Crystal & Symmetry & Case & Theory & Result \\
\hline
Rh1 Si3 Sr2 & Fmmm & - & DFT-r2SCAN & colour CIELAB (L*) 70; colour CIELAB (a*) 8; colour CIELAB (b*) 4; colour CIELAB (C*) 9 \\
Cl6 Cs2 Se1 & Fm-3m & - & GW (G₀W₀@r²SCAN) & calculated least direct gap 4.55 eV; quasiparticle weight at valence top 0.77; quasiparticle weight at conduction bottom 0.80; calculated band gap with spin-orbit coupling 4.28 eV; calculated least direct gap with spin-orbit coupling 4.53 eV \\
F5 Lu1 Ra1 & C2/c & - & DFT-r2SCAN & electron density of states mass 0.46 m_e; effective density of conduction states at 300 K 7.7e+18 per cm³; distance to the next conduction band 1.11 eV; hole mass 30 m_e; hole density of states mass 23 m_e; effective density of valence states at 300 K 2.9e+21 per cm³ \\
F4 Ga1 In1 & Cmcm & - & DFT-r2SCAN & formation energy -2.53 eV/atom \\
Am3 O7 Sb1 & P-1 & - & DFT-r2SCAN & formation energy -2.80 eV/atom \\
Mo1 V1 Zr1 & Imma & - & DFT-r2SCAN & mean Bader charge (Zr) 1.23 e; mean Bader charge (V) 0.06 e; mean Bader charge (Mo) -1.29 e \\
Y3Pd2CuAl3 & P-62m & - & DFT-r2SCAN & mean Bader basin volume (Y) 15.5 Å³; mean Bader basin volume (Pd) 27.9 Å³; mean Bader basin volume (Cu) 24.9 Å³; mean Bader basin volume (Al) 16.1 Å³ \\
SrIr & P63/mmc & 193Ir Mössbauer spectrum & DFT-r2SCAN & isomer shift against Ir metal (Ir) 2.82 mm/s \\
Ca1 F12 Rb2 Zn3 & R-3m & - & DFT-HSE06 & calculated gap of one spin 7.62 eV \\
Al4 Ga1 Zn1 & Cmcm & - & DFT-r2SCAN & reflectance (450 nm) 88 %; reflectance (550 nm) 85 %; reflectance (633 nm) 85 %; reflectance (650 nm) 85 % \\
Cu2AlCrO4 & P-3m1 & - & r²SCAN+U & elastic constant (C11) 266 GPa; elastic constant (C12) 81.5 GPa; elastic constant (C13) 118 GPa; elastic constant (C33) 550 GPa; elastic constant (C44) 37.1 GPa; elastic constant (C14) 4.1 GPa \\
O6 Sb1 Sr2 Tl1 & P2$_{1}$/c & - & r²SCAN shifted to the HSE06 gap & refractive index at long wavelengths 2.09; electronic permittivity 4.36; refractive index at 589 nm 2.20; birefringence at long wavelengths 0.005; birefringence at 589 nm 0.002; onset of direct absorption at 1 per μm 2.87 eV \\